Simulation summary

LuRu2BP (#63) / PBEsol / volume per atom: 14.3 Å3/atom